Os diffusion via vacancies in trigonal W2C (space group P-31m) (substituting for W, as a complex with a vacant W site) was studied in PBEsol on r2SCAN geometries (remark: not checked against measurements), where its solute–vacancy binding enthalpy at 0 K (positive when the pair is bound) equals 0.39 eV.
The reaction In-O + NH3 → In-NH2 + H-O of one molecule with one In-O bond in amorphous InGaZnO4 network (one representative bond of length 2.19 Å between the attacked In (bound to 6 O) and the departing O (bound to 4 In, at 108°, 112° and 139° to the bond)) was studied in r2SCAN+rVV10 (remark: a learned potential made the glass; the attacked bond doesn't fully break), where its computed gamma-point energy gap of the simulation cell at the TS geometry equals 1.12 eV and its computed Eg(Γ) of the product cell equals 1.22 eV.
Within r2SCAN+rVV10, a Si dangling bond (backed by three Si) near the interface of HfO2 on Si(001) (0.7 Å into the Si from interface 2, the lower (001) face of Si against HfO2, total charge 0, reaction: Si-Cl + H2O → Si-OH + HCl) (remark: one path at one site in one model; an end point may not be fully relaxed; the path dips below its end; not checked against measurements) is found to have a ΔE = E_final − E_initial of -0.41 eV.
Within RPBE, Ru solute at the fcc Rh Σ3 (111)[1-10] STGB (coherent twin) (1.33 at/nm² of solute) (remark: the same calculation in r2SCAN missed its lab check; the solute's site lies off the boundary plane) is found to have an energy change on moving the solute from its most stable bulk Rh site to the most stable segregation site (negative if bound) of -0.02 eV.
Within optB88-vdW//rev-vdW-DF2, Pt(PF3) adsorbed on Si-terminated PtSi(011) (axes b < a < c) precovered with 10.1 Si per nm² (slab area 1.58 × 10⁻¹⁴ cm² per cell) (remark: the same calculation in rev-vdW-DF2 missed its lab check on clean surfaces) is found to have a ΔEf [Pt(s), HF(g), PH3(g), H2(g) reference] of -3.75 eV and a change in adsorbate binding energy from the clean surface (positive = weakened, negative = strengthened) of -0.85 eV.
gaseous CrO2(OH)(OtBu)⁺ (doublet, cation of: (tert-butoxo)(hydroxo)dioxochromium) was studied in ωB97X-D3(BJ) (remark: the ion is at best metastable), where its min. Cr-O distance (centre to ligand) equals 1.528 Å, its longest center-to-ligand Cr–O distance equals 1.860 Å, its θ_min(O–Cr–O) equals 106 ° and its largest ∠O–Cr–O equals 114 °.
The band of the skeletal bend at CH bonded to two C and Ru (mixed with the antisymmetric Ru-C stretch of CH bonded to two C and Ru; the higher in wavenumber of 2 such; one mode per cell) at the reacting site after the step Ru(chd)(CO)3 → Ru(chd)(CO)2* + CO (chd = 1,3-cyclohexadiene) on β-Si3N4(0001) (NH2: 6.0 nm⁻², NH: 6.0 nm⁻²) (computational cell 1.5 nm² in area) was studied in PBEsol (remark: not checked against measurements; the product may have lower forms), where its IR intensity per cell from the dynamic dipole normal to the surface equals 0.4 km/mol.
Within HSE06 ΔSCF on r2SCAN+rVV10 geometries, a surface Hf atom (bonded to 5 O, and to O of the adsorbate; 1.1 Å below the adsorbate-free surface's top heavy atom) beside intact adsorbed CF3COOH on clean m-HfO2(-111) (surface coverage 0.76 nm⁻²) (remark: its lab check passed, but had no case like this; its calibration, in a metal, may not carry over; at best metastable, as a reacted form is lower; a bond of the surface opens; less sure for a transition metal in a compound) is found to have a binding energy Eb of the hafnium 4f7/2 level with respect to the vacuum level of the surface without adsorbates (calibrated to one measured line) of 21.52 eV.